Compound & System & Method & Remark & Result \\
\hline
the aqueous oxidation of the Ge-Si bond of Ge(OSiH3)2(SiH3)-SiH3 (a cluster model of SiGe under its native oxide) by HO2⁻ & 3 further explicit waters, etchant at 1 mol/L, multistep oxidation & ωB97M-V/SMD//B3LYP-D4 & this method missed its lab check; no saddle was found, so a constrained structure stands in for it & Gibbs energy of the second transition state relative to the separated reactants (Ge-Si breaks, 25 °C) -14.8 kJ/mol \\
gas-phase reaction Hf(MeCp)F3 → Hf(MeCp)F2 + F & - & a collision-limit estimate on ωB97M-V//PBE0-D3(BJ) & not checked against measurements & log10 of an upper bound on the high-pressure rate constant in s⁻¹ (200 °C) -54.7; log10 of an upper bound on the high-pressure rate constant in s⁻¹ (300 °C) -42.2; log10 of an upper bound on the high-pressure rate constant in s⁻¹ (400 °C) -33.4 \\
third transition state in the aqueous cleavage of the Ti-N bond of Ti(NH2)3-NHTi(NH2)3 (a cluster model of a nitrogen-rich nitride of Ti) by H2O2 (keeping its O-O bond) & 3 further explicit waters, etchant at 1 mol/L, a path on which the metal first binds the new group; at this point: Ti-N breaks & ωB97M-V/SMD//B3LYP-D4 & - & Ti-N Wiberg bond order (bond to the leaving group) 0.15; intrinsic atomic orbital charge on the central Ti 1.32 e; intrinsic atomic orbital charge on the leaving N -0.93 e \\
α-cristobalite SiO$_2$(101) slab bearing 4.9 single silanols (≡Si-OH) per square nanometer of surface & band of the O-H stretch of weakly hydrogen-bonded OH bonded to Si (2 modes per cell) at the reacting site after the step O-H* + SiPh(OMe)3 → O-SiPh(OMe)2* + MeOH, 1.6 nm² cell & r2SCAN+rVV10 & such values missed their lab check in r2SCAN+rVV10; the product may have lower forms; rough for a hydrogen-bonded group & anharmonic wavenumber (Morse estimate) 3543 cm-1 \\
the gas-phase reaction Si(NMe2)3(OiPr) → Si(NMe2)2(OiPr) + NMe2 & - & PBE0-D3(BJ) & - & Si-N distance to the leaving ligand in the reactant 1.718 Å; total Wiberg-Mayer bond order to the leaving ligand 0.81; relaxed force constant of the bond that breaks 419 N/m; Bader charge on the leaving ligand in the reactant -0.79 e; electronic dissociation energy to unrelaxed fragments 419 kJ/mol \\
freestanding (010)-oriented ZrO$_2$ thin film 6 cation layers thick, cut from the ferroelectric orthorhombic Pca2_1 phase & polar axis c, with 2 × (O replaced by 2 F) on each face per 27 Å² cell & one-shot HSE06 on r2SCAN+rVV10 orbitals and geometries & not checked against measurements & energy of the crystal that it was cut from relative to the bulk monoclinic (P21/c) phase 62.4 meV per cation \\
Si$_{30}$B$_8$O$_{72}$ model of borosilicate glass with four B for every 15 Si & reaction Si-O + HF → Si-F + H-O of one molecule with one Si-O bond, at one 1.61 Å bond picked as typical, with the attacked Si bonded to 4 O, and the leaving O to 2 Si at an angle of 148° to the bond, with the molecule beside it, before it reacts & r2SCAN+rVV10 & the glass is a bond-switching model & distance from the attacked Si to the leaving O 1.61 Å; distance from the attacked Si to the molecule's F 3.80 Å; distance from the molecule's F to the transferred H 0.95 Å; distance from the leaving O to the transferred H 4.38 Å \\
wurtzite-structure GaN with 16.7% of its cation sites occupied by Sc & (0001) film at +2% biaxial strain, one quasi-random Ga40Sc8N48 cell & r2SCAN+rVV10 & - & effective coordination number of Ga 4.0; mean bond length of Ga 1.969 Å; effective coordination number of Sc 4.0; mean bond length of Sc 2.090 Å; effective coordination number of N 3.9; mean bond length of N 1.984 Å \\